Calculated properties

With r2SCAN ΔSCF on r2SCAN+rVV10 geometries, we obtain for a C atom (bonded to 3 H and Al; one of 2 alike) of intact adsorbed AlMe2Cl on bare Mo(110) (coverage 0.89 per nm²) (remark: its lab check passed, but had no case like this; at best metastable, as a reacted form is lower) a C 1s core-level binding energy (CLBE, Fermi-level reference, aligned to one measured peak) of 283.47 eV.
Calculations on Na$_{Zn}$-F$_{O}$ in ZnO (most stable configuration of each charge state) with DD-r2SCAN (remark: not checked against measurements) yield a relaxation volume in charge state 0 of 7.4 Å³, a formation energy sensitivity to equibiaxial tensile strain in the (001) plane for the defect with charge 0, ∂E$_{form}$/∂ε of -93 meV/%, a dE_f/dε for uniaxial stress ∥ [100] (ε > 0 in tension, q = 0, min. over orientations) of -28 meV/% and a maximum ∂E$_{form}$/∂ε over orientations, uniaxial tension along [100] with lateral relaxation, charge state 0 of -21 meV/%.
Calculations on HfCl4 adsorbed on a full inhibitor layer of acetylacetone (enol) (bound by Hacac + OH* → C5H7O2* + H2O; 3.3 per nm²) on OH-terminated amorphous HfO$_{2}$ (6.7 OH nm⁻²) (1.19 nm² supercell) with rev-vdW-DF2//r2SCAN+rVV10 (remark: not checked against measurements; one patch of a glass that a learned potential made; the adsorbed precursor has a lower state, perhaps behind a barrier) yield a molecular adsorption energy, E(surface + molecule) − E(surface) − E(molecule) of -0.47 eV.
Calculations on an In atom (neighbours O at 2.14, 2.14, 2.14, 2.22, 2.24 and 2.32 Å; nearest metal Zn at 3.17 Å; 4.65 Å from the defect) at an O vacancy (charge +1; the missing O was bonded to 1 In, 1 Ga and 1 Zn; nearest metals Ga at 1.7 Å, Zn at 2.0 Å, In at 2.1 Å, In at 3.2 Å and Zn at 3.5 Å) in amorphous multicomponent oxide with In, Ga and Zn cations in a mole ratio of 2:3:1 with HSE06 on r2SCAN geometries (remark: not checked against measurements; a learned potential made the glass; this method's Ga and In couplings were 30 to 70% too small in two measured radicals; the isotropic part lacks core polarization; this form is never the stable one in HSE06) yield an isotropic part of the ¹¹⁵In hyperfine tensor of 52.7 MHz, a weakest principal hyperfine coupling to the indium-115 nucleus of 51.5 MHz, a ¹¹⁵In A-tensor principal value (middle by absolute value) of 51.6 MHz and a principal ¹¹⁵In hyperfine coupling constant of greatest magnitude of 55.0 MHz.
With LC-ωPBE-D3(BJ)/SMD//B3LYP-D4 with no outer waters, we obtain for the aqueous equilibrium [Co(H2O)6]²⁺ + H3SiO4⁻ ⇌ [Co(H3SiO4)(H2O)5]⁺ + H2O (ligand, in any protonation state: silicate) (remark: the same calculation in ωB97M-V/SMD missed its lab check; the method's mean absolute error on like measurements is 8.8 log units) a log K for binding at 25 °C of 9.6.
Calculations on H-atom loss on electron ionization of gaseous NH$_{2}$F (products: NHF⁺ + H + 2 e⁻) with B2GP-PLYP-D3(BJ)//ωB97X-D3(BJ) (remark: not checked against measurements; a ground state's spin is unsure) yield a thermodynamic threshold (T = 0 K) of 15.53 eV.
Calculations on the hydrolytic cleavage of the Si-C bond in aqueous SiF$_{3}$-CH$_{3}$ (a cluster representing a low-k OSG dielectric) (no further explicit waters, etchant at 1 mol/L, direct path with no adduct) with ωB97M-V/SMD//B3LYP-D4 (remark: this method missed its lab check) yield a free energy of activation ΔG$_{act}$ (25 °C, max. rise from reactants or any prior minimum) of 194.2 kJ mol⁻¹ and a base-10 logarithm of the per-bond Eyring rate (s⁻¹) in neat water at 25 °C of -21.2.
Calculations on Pt on Ga's site in zinc-blende GaAs (space group F-43m) with G0W0 from r2SCAN + r2SCAN relaxation energies (remark: spin-orbit coupling matters here, and is left out; less sure for a partly filled d or f shell; a charge may not be stable; not converged with the cell's size; not checked against measurements) yield a (−/2−) defect level above the top of the valence band of 1.28 eV.
With r2SCAN+rVV10//rev-vdW-DF2, we obtain for the reaction CO* → C* + O* on Si-terminated MnP-type RhSi(011) (axes b < a < c) (remark: the same calculation in rev-vdW-DF2 missed its lab check; a much lower path may exist) a transition-state energy relative to the adsorbed reactant of 2.57 eV and a saddle-point energy with respect to the gaseous reactant of 1.25 eV.
With B2GP-PLYP-D3(BJ)//ωB97X-D3(BJ), we obtain for the gas-phase dissociative electron attachment e⁻ + SiCl(NMe2)3 → SiCl(NMe2)2 + NMe2⁻ (remark: not checked against measurements) a thermodynamic threshold (T = 0 K) of 3.73 eV.
With RPBE//rev-vdW-DF2, we obtain for the reaction Al(N(CH3)2)(Cp)* → Al(Cp)* + N(CH3)2* on Al-terminated Al3Ta(110) a transition-state energy relative to the adsorbed reactant of 0.98 eV.
With r2SCAN+SOC, we obtain for HfMoSi (space group Pnma) (r²SCAN meta-GGA geometry, axes labelled c, a, b from longest to shortest) a ballistic-limit conductance per cross-sectional area, current crossing the (001) plane of 0.321 ×10¹⁵ S/m², a ballistic-limit conductance per cross-sectional area, current crossing the (100) plane of 0.331 ×10¹⁵ S/m², a ballistic-limit conductance per cross-sectional area, current crossing the (010) plane of 0.297 ×10¹⁵ S/m², a ballistic-limit conductance per cross-sectional area, current crossing the (110) plane of 0.313 ×10¹⁵ S/m², a ballistic-limit conductance per cross-sectional area, current crossing the (101) plane of 0.325 ×10¹⁵ S/m² and a ballistic-limit conductance per cross-sectional area, current crossing the (011) plane of 0.299 ×10¹⁵ S/m².
Calculations on the reaction between H$_{3}$PO$_{4}$ and Si(OH)(SiH$_{3}$)$_{3}$ in aqueous solution giving Si(OH)(SiH$_{3}$)$_{2}$(OP(O)(OH)$_{2}$) and SiH$_{4}$ (1 M in pure H2O, no dissociation, no explicit solvent waters) with LC-ωPBE-D3(BJ)/SMD//B3LYP-D4 (remark: checked against only a few measurements) yield a Gibbs free energy of reaction at 25 °C of -85.4 kJ mol⁻¹.
With r2SCAN, we obtain for a Zn atom (bonded to 4 O; 3.39 Å from the defect) at an O vacancy (charge 0; the missing O was bonded to 2 Ga and 2 Zn; nearest metals Ga at 1.4 Å, Ga at 1.6 Å, Zn at 2.1 Å, Zn at 2.5 Å and Zn at 3.3 Å) in amorphous multicomponent oxide with In, Ga and Zn cations in a mole ratio of 1:3:6 (remark: such values missed their lab check; a learned potential made the glass) a C_Q(⁶⁷Zn) of 24.7 MHz and a quadrupolar asymmetry of 0.85.
With rev-vdW-DF2//r2SCAN+rVV10, we obtain for gaseous GaI3 (remark: only r2SCAN+rVV10 has a lab check's verdict) a ΔE$_{dimerization}$ per dimer (negative if bound) of -0.71 eV.
Calculations on gaseous PFBr⁺ (singlet, cation of: bromofluorophosphorus) with ωB97X-D3(BJ) yield a net atomic charge of phosphorus in the Hirshfeld scheme of 0.68 e, a net atomic charge of fluorine in the Hirshfeld scheme of 0.00 e and a net atomic charge of bromine in the Hirshfeld scheme of 0.32 e.
With ωB97M-V//ωB97X-D3(BJ), we obtain for the gas-phase ion-pair formation e⁻ + SnCl2(NMe2) → SnCl(NMe2)⁺ + Cl⁻ + e⁻ (remark: not checked against measurements; a structure keeps a stray imaginary mode) a thermodynamic threshold (T = 0 K) of 6.49 eV.
Calculations on an O atom (bonded to 3 In at 2.23 to 2.25 Å) in glassy In$_{2}$O$_{3}$ (melt-quench model no. 4, without defects) with r2SCAN with semicore states (remark: such values missed their lab check; a learned potential made the glass) yield a C_Q(¹⁷O) of 2.96 MHz.
With ωB97M-V/SMD//B3LYP-D4, we obtain for the wet-etch step in which HF in water breaks the Si-O bond of the SiO$_{2}$ cluster model Si(OSiH$_{3}$)F$_{2}$-OSiH$_{3}$ (associative alternative to the lowest reaction path identified, at 1 M etchant with 6 more explicit waters) (remark: this method missed its lab check) a free energy of activation ΔG$_{act}$ (25 °C, max. rise from reactants or any prior minimum) of 44.3 kJ mol⁻¹.
Calculations on a Zn atom (bonded to 4 O; 3.92 Å from the defect) at interstitial H (charge +1; as a hydroxyl; nearest metals Ga at 2.4 Å, In at 2.7 Å, Zn at 2.9 Å, In at 2.9 Å and Zn at 3.2 Å) in amorphous InGaZnO4 of low density (4.75 g/cm³) with r2SCAN (remark: not checked against measurements; a learned potential made the glass; without the cell's charged background, about 0.2 eV higher per unit of positive charge; with the core hole its sign may differ) yield an initial-state chemical shift of the Zn 1s binding energy from its mean in the defect-free film of 0.25 eV and a defect-induced initial-state shift in the Zn 1s binding energy of the same atom of 0.08 eV.
With CCSD(T)//ωB97X-D3(BJ), we obtain for the gas-phase dissociative ionization e⁻ + ZnMe2(NH3) → ZnMe(NH3) + CH3⁺ + 2 e⁻ (remark: not checked against measurements) a thermodynamic threshold (T = 0 K) of 13.06 eV.
Calculations on layered hexagonal phase of GaN with an yttrium cation fraction of 33.3%, constrained to stay flat (in-plane lattice fixed to that of wurtzite (0001) at +1% biaxial strain, one Ga$_{32}$Y$_{16}$N$_{48}$ special quasirandom structure) with LDA (remark: not checked against measurements) yield a total energy difference with respect to the wurtzite-phase film of 280.9 meV per formula unit.
Calculations on oxygen vacancy in amorphous gallium–zinc oxide (Ga:Zn atomic ratio 5:1) (Fermi level at the conduction band edge, relative to ½O$_{2}$) with r2SCAN (remark: a learned potential made the glass; not checked against measurements) yield a standard deviation of the defect formation energy across sites (q = +2) of 0.47 eV and a standard deviation of the defect formation energy across sites (q = 0) of 0.38 eV.
Calculations on wurtzite AlN ((0001) film at +3% biaxial strain) with r2SCAN (remark: the same calculation in r2SCAN+rVV10 missed its lab check) yield a high-frequency dielectric constant perpendicular to the c axis of 4.27 and an electronic dielectric constant along [0001] of 4.40.